| crystal | symmetry | system | method | remark | result |
|---|---|---|---|---|---|
| TaTi2C2Si | P3m1 | - | rev-vdW-DF2 | - | mean density of states in a window of roughly ±0.4 eV centred on E_F 0.333 states/eV per atom |
| Cu₃S₂Se | No. 187 | - | PBEsol | - | mean density of states in a window of roughly ±0.4 eV centred on E_F 0.310 states/eV per atom |
| beta-Ta | No. 136 | - | r2SCAN | - | mean density of states in a window of roughly ±0.4 eV centred on E_F 0.790 states/eV per atom |
| Co3NiSi8 | Cmmm | +2% biaxial strain in the (010) plane, other dimensions held | PBE | - | mean density of states in a window of roughly ±0.4 eV centred on E_F 0.294 states/eV per atom; mean biaxial stress (tension positive) 6.786 GPa |
| ZrSi₅C₅Sn | No. 8 | - | PBE | - | mean density of states in a window of roughly ±0.4 eV centred on E_F 0.160 states/eV per atom |
| Ga₂InB₃Sb₆ | No. 146 | under an applied pressure of 3 GPa | LDA | - | mean density of states in a window of roughly ±0.4 eV centred on E_F 0.310 states/eV per atom |
| HfIr₃Rh₃As₄ | No. 38 | (100) in-plane biaxial strain of +1% | PBEsol | - | mean density of states in a window of roughly ±0.4 eV centred on E_F 0.510 states/eV per atom |
| In₂Ga₃AuSb₆ | No. 156 | - | LDA | - | mean density of states in a window of roughly ±0.4 eV centred on E_F 0.278 states/eV per atom |
| WVO₄ | No. 14 | (010) in-plane biaxial strain of +0.8% | PBE | - | mean density of states in a window of roughly ±0.4 eV centred on E_F 0.544 states/eV per atom; spin polarisation of the electronic states near the Fermi level 31.58 %; highest spin magnetic moment among all atomic sites 1.876 μ_B; ΔE vs. the undeformed cell 0.747 meV atom⁻¹; mean biaxial stress (tension positive) 1.712 GPa |
| perovskite RbCoF₃ | - | - | SCAN | doubtful: the average over energy may be far from the value at the Fermi level itself, and can even change the other way | mean density of states in a window of roughly ±0.4 eV centred on E_F 0.771 states/eV per atom |
| Zr5Mn5Si6 | P31m | - | PBEsol | - | mean density of states in a window of roughly ±0.4 eV centred on E_F 0.747 states/eV per atom; spin polarisation of the electronic states near the Fermi level -8.43 %; highest spin magnetic moment among all atomic sites 2.900 μ_B |
| Nb3WO8 | P2/m | +1% biaxial strain in the (001) plane | PBE | - | mean density of states in a window of roughly ±0.4 eV centred on E_F 0.471 states/eV per atom; ΔE vs. the undeformed cell 2.028 meV atom⁻¹; mean biaxial stress (tension positive) 2.646 GPa |
| Ta₅VC₆ | No. 164 | - | PBE | - | mean density of states in a window of roughly ±0.4 eV centred on E_F 0.367 states/eV per atom |
| Nb₄Co₇Cu | No. 10 | +0.5% uniaxial strain parallel to [001] | PBEsol | - | mean density of states in a window of roughly ±0.4 eV centred on E_F 1.456 states/eV per atom; ΔE vs. the undeformed cell 0.296 meV atom⁻¹; uniaxial stress σ (positive in tension) 1.330 GPa |
| TiTaAl₄ | No. 74 | +1.5% uniaxial strain parallel to [010] | PBEsol | - | mean density of states in a window of roughly ±0.4 eV centred on E_F 0.482 states/eV per atom; ΔE vs. the undeformed cell 1.846 meV atom⁻¹; uniaxial stress σ (positive in tension) 2.461 GPa |
| ZrTiSn₂S₈ | No. 10 | at the lattice parameters of ZrTiSn₂Se₈ | PBE | - | mean density of states in a window of roughly ±0.4 eV centred on E_F 0.188 states/eV per atom |
| MoCoCdAl₉ | No. 187 | - | PBE | doubtful: the average over energy may be far from the value at the Fermi level itself, and can even change the other way | mean density of states in a window of roughly ±0.4 eV centred on E_F 0.476 states/eV per atom |
| W₂NCl₈ | No. 2 | - | rev-vdW-DF2 | doubtful | mean density of states in a window of roughly ±0.4 eV centred on E_F 0.422 states/eV per atom |
| TaMoCo₄ | No. 187 | - | r2SCAN | - | mean density of states in a window of roughly ±0.4 eV centred on E_F 1.410 states/eV per atom |
| Fe₃Co₂Ni₇ | No. 47 | - | PBE | - | mean density of states in a window of roughly ±0.4 eV centred on E_F 0.815 states/eV per atom; spin polarisation of the electronic states near the Fermi level -55.48 %; highest spin magnetic moment among all atomic sites 2.800 μ_B |
| HfMoSi | Pnma | - | PBE | - | mean density of states in a window of roughly ±0.4 eV centred on E_F 0.432 states/eV per atom |
| Nb2CN | P4/mmm | - | r2SCAN | - | mean density of states in a window of roughly ±0.4 eV centred on E_F 0.412 states/eV per atom; ΔE relative to the Imma configuration 26.21 meV atom⁻¹ |
| Sb₃B₅N₈ | No. 25 | under an applied pressure of 1 GPa | LAK | - | mean density of states in a window of roughly ±0.4 eV centred on E_F 0.284 states/eV per atom |
| Fe2Sn | Cmmm | - | PBEsol | - | mean density of states in a window of roughly ±0.4 eV centred on E_F 1.046 states/eV per atom; highest spin magnetic moment among all atomic sites 1.750 μ_B |
| Mo3ReS8 | Pmm2 | -2% biaxial strain in the (010) plane | GFN1-xTB (tight binding) | doubtful: it relaxed to a cell whose proportions differ from the given one's by over 8% | mean density of states in a window of roughly ±0.4 eV centred on E_F 0.230 states/eV per atom; ΔE vs. the undeformed cell 8.244 meV atom⁻¹; mean biaxial stress (tension positive) -3.740 GPa |
| WHf₂TiS₅Se₃ | No. 6 | - | PBE+D3(BJ) | - | mean density of states in a window of roughly ±0.4 eV centred on E_F 0.452 states/eV per atom |
| MnS₂ | No. 205 | spin polarisation off | LDA | doubtful: the average over energy may be far from the value at the Fermi level itself, and can even change the other way | mean density of states in a window of roughly ±0.4 eV centred on E_F 1.390 states/eV per atom |
| InVSe4 | Pmn21 | +1.6% biaxial strain in the (001) plane | PBE+D3(BJ) | doubtful: the average over energy may be far from the value at the Fermi level itself, and can even change the other way | mean density of states in a window of roughly ±0.4 eV centred on E_F 0.591 states/eV per atom |
| ordered PdIn₁.₂₅Ga₀.₇₅ | No. 215 | - | r2SCAN | doubtful | mean density of states in a window of roughly ±0.4 eV centred on E_F 0.320 states/eV per atom |
| NbWHf2O8 | Cm | on the lattice of NbWTi2O8 | LDA | - | mean density of states in a window of roughly ±0.4 eV centred on E_F 0.180 states/eV per atom |
| Pt2NiCu9 | P4/mmm | - | PBE | doubtful | mean density of states in a window of roughly ±0.4 eV centred on E_F 0.468 states/eV per atom |
| PdFe2CoNi8 | P4/mmm | - | PBE | - | mean density of states in a window of roughly ±0.4 eV centred on E_F 1.036 states/eV per atom; spin polarisation of the electronic states near the Fermi level -62.73 %; highest spin magnetic moment among all atomic sites 2.880 μ_B |